Simulation summary

DD-PBE0 on HSE06 geometries run on Si, Zn_Si–Cuᵢ, charge 0, spin 1/2, about Cs symmetry, nucleus: Si with 3 Si at 2.34 to 2.36 Å, 1 Cu at 2.53 Å and 1 Zn at 2.55 Å, with the most spin, mean of 2 alike (remark: the isotropic part lacks core polarization) finished: isotropic ²⁹Si hyperfine coupling a = -52.7 MHz, axial ²⁹Si hyperfine coupling b (A∥ = a + 2b) = -18.6 MHz